CdIn2GeN4 [#82] was studied in DFT-r2SCAN, where its magnetic moment equals 0.00 Bohr magnetons per atom.
Within DFT-r2SCAN, RuGaAl [#123] is found to have a magnetic moment of 0.00 Bohr magnetons per atom.
Within DFT-r2SCAN, Ca2ScNbO6 [R3] is found to have a volume per atom of 12.5 Å³ per atom.
Within r2SCAN+rVV10, a W5Mo(11-20) slab [#164] is found to have a WF of 4.88 eV.
Within DFT-HSE06, Ta2O5 [C2] is found to have a heat of formation of -2.94 eV per atom. In experiments on Ta2O5 (β), the formation enthalpy is -489 kcal/mol (powder, 298.15 K, combustion bomb calorimetry).
Within DFT-HSE06, Ba4Ca2LaAgHf8O24 [Pm] (temperature: 300) is found to have a κL along c at room temperature (HSE06, phonon BTE) of 1.93 W m⁻¹ K⁻¹.
WRe8C [#156] was studied in DFT-r2SCAN, where its absorption length at 30.4 nm (TDDFT) equals 32.5 nm, its absorption length at 58.4 nm (TDDFT) equals 4.2 nm, its 30.4 nm reflectivity calculated with time-dependent DFT equals 0.27 % and its 58.4 nm reflectivity calculated with time-dependent DFT equals 48.5 %.
Be2CrTe3 [#131] was studied in DFT-r2SCAN, where its D_calc equals 4.98 g/cc, its energy relative to competing phases equals 88 meV atom⁻¹ and its crystal binding energy relative to isolated atoms equals 3.35 eV per atom.
Within DD-r2SCANH with spin-orbit coupling, MgBe3GeN4 [#156] is found to have an offset of the lowest direct gap above the band gap computed with DD-r²SCANH of 0.00 eV.
Al6TeO12 [#148] was studied in DFT-r2SCAN, where its calculated direct band gap equals 3.78 eV and its calculated Eg^SOC equals 3.79 eV.
Within vdW-DF3-opt2, Na4Li2GeSbS2 [I4/mmm] is found to have a heat of formation of -0.78 eV per atom.
PbBi3 [R-3m] was studied in r2SCAN+D4, where its resistivity scaling figure of merit ρ0 × λ equals 31.0 10⁻¹⁶ Ω m², its resistivity × electron MFP, best axis equals 29.0 10⁻¹⁶ Ω m², its resistivity × electron MFP, worst axis equals 36.1 10⁻¹⁶ Ω m² and its degree of current spin polarization (negative when minority-spin dominated) equals 0.00 %.
trirutile Ta2VO6 was studied in HSE06, on the structure from r2SCAN, where its high-frequency relative permittivity equals 5.83.
OF2 [#41] was studied in DFT-HSE06, where its calculated direct band gap equals 5.64 eV.
Within r2SCAN+U, FeMoO3 [R32] is found to have a magnetic moment of 0.00 Bohr magnetons per atom.
Within r2SCAN, from the Fermi surface, Sb2Te [#164] is found to have an average plasma frequency (r2SCAN) of 8.97 eV.